First-principles data

## Ag₄Cu₃(110) surface (C2/m), 10.9 Å thick
DFT-LDA results
E_vac − EF: 4.73 eV

## Ru₂B₃ (P6₃/mmc), phosphorus replacing boron (6-fold site), 1 out of 24
vdW-DF3-opt1 results
mean density of states in a window of roughly ±0.4 eV centred on EF: 0.263 states/eV per atom

## ZrBi(001) surface (P4/nmm), 12.6 Å thick
DFT (PBEsol) results
surface formation energy: 0.33 J/m^2

## CsIO₃ (Pmn2₁)
SOGGA results
arithmetic mean of the Voigt and Reuss shear moduli: 15.37 GPa
E_Hill: 37.89 GPa
Poisson's ratio νH in the Hill approximation: 0.233
polycrystalline longitudinal sound velocity: 2.888 km/s
speed of sound (shear waves, polycrystal): 1.704 km/s
elastic Debye temperature θD: 209.5 K

## MgCd2ZnO4 (C2/m), (010) surface, 7.9 Å film
HSE06 hybrid DFT results
ionization energy: 5.28 eV

## NiBi (Cmcm)
r2SCAN meta-GGA results
atomic volume: 18.7 Å³ per atom

## ZrTi₂SnS₈ (P2/m), niobium replacing tin, 1 out of 4
r²SCAN+D3(BJ)+SOC results
remark: doubtful: it includes the strain energy of another functional's geometry
substitutional energy: -2.21 eV

## Hf₂VN₃(101̄0) surface (P3̄m1), 10.8 Å thick
r2SCAN meta-GGA results
remark: doubtful
calculated bandgap: 0.00 eV

## Fe₆CoPtNi₄ (Cm), neutral iron vacancy (site 6 of 6), periodic cell with 36 atoms
r2SCAN meta-GGA results
mean density of states in a window of roughly ±0.4 eV centred on EF: 0.709 states/eV per atom
near-EF spin polarization: -61.75 %
total spin magnetic moment of the cell: 64.15 μ_B
max. atomic spin moment ms: 3.135 μ_B

## ilmenite-type ZnSiO₃, tungsten replacing silicon, 1 out of 8
r2SCAN meta-GGA results
lattice parameter along the a axis: 4.824 Å
cell parameter along the c axis: 13.78 Å
average bond length at the dopant site (6 nearest neighbors): 2.010 Å
relative change in volume per atom: 3.314 %

## tetragonal LaVO4 (I41/amd), K substituting for V, 1 in 6
r2SCAN meta-GGA results
total spin magnetic moment of the cell: 4 μ_B
max. atomic spin moment ms: 0.845 μ_B

## Ni₆Zn₈Ga(101̄1) surface (R3̄), 11.1 Å thick
r2SCAN meta-GGA results
mean density of states in a window of roughly ±0.2 eV centred on EF: 0.503 states/eV per atom

## Ta₂VFe(110) surface (Fm3̄m), 8.7 Å thick
r2SCAN meta-GGA results
E_vac − EF: 4.65 eV

## Pd₂AgSn₄(101̄1) surface (R3̄m), 7.5 Å thick
r2SCAN meta-GGA results
mean nearest-neighbour distance: 2.688 Å
extent of the slab's atomic coordinates along the surface normal: 5.657 Å
shortest nearest-neighbor distance: 2.625 Å

## TaMoO4 (I41md), (100) surface, 6.9 Å film
mBEEF results
E_vac − EF: 5.15 eV

## rock-salt AgF(001) surface (Fm3̄m), 12.2 Å thick
DFT (PBEsol) results
mean density of states in a window of roughly ±0.2 eV centred on EF: 0.455 states/eV per atom